First-principles data

Crystal & System & Method & Remark & Hf 4f7/2 binding energy shift relative to the substrate peak [eV] \\
\hline
bare monoclinic HfO2(-111) & surface Hf atom (bonded to 6 O, and to N of the adsorbate; 0.9 Å below the adsorbate-free surface's top heavy atom; one of 2 alike) beside intact adsorbed Sn(NMe2)4, coverage 0.76 per nm² & HSE06 ΔSCF on r²SCAN+rVV10 geometries & its lab check passed, but had no case like this; less sure for a transition metal in a compound & -0.20 \\